* low-cristobalite SiO₂(101) (single-silanol coverage: 4.9 nm⁻²), band of the rock of CH3 bonded to C (the 2nd highest in wavenumber of 4 such; 4 modes per cell) at the reacting site after the step O-H* + Mo(NtBu)2(NMe2)2 → O-Mo(NtBu)2(NMe2)* + HNMe2, cell area 1.6 nm²: r2SCAN+rVV10 (remark: the product may have lower forms) portion of the band attributable to the stated motion 77 %
* the gas-phase dissociative ionization e⁻ + TiHF → TiH⁺ + F + 2 e⁻: r2SCAN-D4//ωB97X-D3(BJ) (remark: not checked against measurements) 0 K thermochemical threshold energy 13.17 eV
* aqueous conversion of [NbOCl(OH)3(H2O)]⁻ (distorted octahedral, singlet) to [NbOCl(OH)3]⁻ (square pyramidal, singlet), balanced with H2O(l): ωB97M-V/SMD//B3LYP-D4 with no outer waters (remark: not checked against measurements) ΔG° at 25 °C 0.4 kJ/mol
* LaF₃ (0001), reaction La* + 3 F* + CH3SH(g) → La vacancy + LaF2(SCH3)(g) + HF(g) at a top La atom (originally bonded to 9 F), 1.33 nm² surface cell: HSE06-D3(BJ)//r2SCAN+rVV10 (remark: r2SCAN+rVV10 missed its lab check on which materials etch) overall reaction energy, normalised to the number of atoms removed 6.74 eV
* gas-phase reaction Hf(OMe)4 + NH3 → Hf(NH2)(OMe)3 + MeOH: PBE0-D3(BJ) absolute value of the TS imaginary frequency 677 1/cm, r‡(N···H), breaking 1.387 angstrom, r‡(Hf···O), breaking 2.228 angstrom, transition-state O-H bond length (bond being formed) 1.126 angstrom, transition-state Hf-N bond length (bond being formed) 2.232 angstrom
* process e⁻ + WCl₂(NH₂) → WCl₂⁻ + NH₂ (DEA, gas phase): ωB97M-V//ωB97X-D3(BJ) (remark: not checked against measurements; a ground state's spin is unsure) 0 K thermochemical threshold energy 2.14 eV
* the sixth transition state in the aqueous cleavage of the Si-N bond of Si(NH2)3-NH2 (a cluster model of silicon nitride) by HF with acetic acid, 3 further explicit waters, etchant at 1 mol/L, its parts already together, associative path; at this point: Si-N breaks: ωB97M-V/SMD//B3LYP-D4 WBI of the Si–N bond to the leaving group 0.10, intrinsic atomic orbital partial charge on the central silicon atom 1.82 e, IAO-derived partial atomic charge on the N being displaced -0.84 e
* breaking of the Ge-Si bond in a cluster model of SiGe, Ge(SiH₃)F₂-SiH₃, on reaction with F⁻ in the aqueous phase, associative attack at 1 molar etchant, with 3 more water molecules included explicitly: ωB97M-V/C-PCM//B3LYP-D4 (remark: this method missed its lab check; in ωB97M-V/SMD it lies below a neighboring minimum, so is no barrier from that side) G(TS4) − G(separated reactants) for H transfer at 25 °C 115.4 kJ/mol
* rhodium–osmium neutral-atom pair in isolation, zero of energy at infinitely separated atoms, lowest electronic state obtained: scalar-relativistic LDA (remark: not checked against measurements) interaction energy at a separation of 0.9 Å 394.3 eV, interaction energy at a separation of 1 Å 234.2 eV
* amorphous In-Ga-Zn-O (In:Ga:Zn = 1:1:2), O atom (bonded to 1 In and 3 Zn; 3.68 Å from the defect) at interstitial H (charge -1; as a hydroxyl; nearest metals In at 2.5 Å, In at 2.6 Å, Zn at 2.6 Å, Zn at 2.8 Å and In at 2.9 Å): r2SCAN (remark: such values missed their lab check; a learned potential made the glass; metals trap two of the electrons, and in HSE06 such forms are almost never as stable as charge +1) ¹⁷O NMR quadrupolar coupling parameter C_Q 4.63 MHz, EFG asymmetry parameter η 0.21
* wurtzite ZnO, Al_Zn, defect charge of +1: r2SCAN avg. Bader charge (4 O sites, 1.8 Å from defect center) -1.44 e, avg. Bader charge (12 Zn sites, 3.2 Å from defect center) 1.28 e, q_Bader(O) for one atom 3.2 Å from the defect center -1.27 e
* gaseous tetrakis(isocyanato)silane (Si(NCO)4), Si atom (bonded to 4 N), isolated molecule: r2SCAN ΔSCF on r2SCAN+rVV10 geometries vacuum-referenced Si 2p3/2 core-level binding energy calibrated against one experimental peak 109.83 eV, XPS chemical shift of Si 2p3/2 vs. Si bonded to 4 H in SiH₄(g) 2.73 eV, Si 2p3/2 initial-state shift vs. Si bound to 4 H in SiH₄(g) 3.10 eV, screening contribution to the Si 2p3/2 binding energy shift with respect to Si bound to 4 H atoms in gaseous SiH₄ -0.37 eV
* amorphous In-Ga-Zn-O (In:Ga:Zn = 2:2:1), Ga atom (bonded to 5 O; 3.21 Å from the defect) at interstitial H (charge +1; as a hydroxyl; nearest metals Ga at 2.5 Å, In at 2.7 Å, Ga at 2.8 Å, Zn at 2.8 Å and In at 2.9 Å): LAK on r2SCAN geometries (remark: such values missed their lab check; a learned potential made the glass; the sign means little, as η is near 1) NQCC C_Q for Ga-71 8.0 MHz
* nonpolar o-phase (Pbcn) ZrO₂ (101) film with 5 layers of metal ions and vacuum on both sides, Miller indices referred to a 5.0 × 5.6 × 5.2 Å cell, clean surface: PBEsol on r2SCAN+rVV10 geometries (remark: not checked against measurements; the Pbcn crystal isn't quite a minimum; the film left that phase as it relaxed, and what it became depends on the search) surface excess energy per unit area relative to the parent crystal, averaged over both sides 1.345 J/m^2, excess energy over the monoclinic bulk crystal (space group P21/c) 840.4 meV per cation, vacuum-level difference ΔE_vac between the two sides (absolute value) 0.84 eV
* the gas-phase reaction Ni(dmamp)2 + NH3 → Ni(NH2)(dmamp) + Hdmamp, dmamp: 1-dimethylamino-2-methyl-2-propoxo: ωB97M-V//PBE0-D3(BJ) (remark: not checked against measurements; a ground state's spin is unsure) ΔrH(298 K) 118.5 kJ/mol, Gibbs free energy change of the reaction at 298 K and 1 bar 89 kJ/mol, Gibbs free energy change of the reaction at 500 K and 1 bar 69 kJ/mol, Gibbs free energy change of the reaction at 700 K and 1 bar 49 kJ/mol
* Ni1 Si2, type-B ledge (close-packed, with a triangular microfacet as its riser) on the (111)-oriented surface, fluorite structure, unreconstructed, terrace ending in a whole Si-Ni-Si layer, one layer high, from the vicinal (221) surface with terraces 11.0 Å wide, third lowest-energy edge termination in PBEsol at midway chemical potentials, whose least coordinated atom is Si with 4 neighbours, with 1 more Si atom per period than the crystal and its terraces would have, mean over the Si atoms with 7 neighbours within 2.80 Å: PBEsol outward relaxation perpendicular to the vicinal surface relative to the bulk-terminated position 0.01 angstrom, average bond length change relative to bulk -0.8 %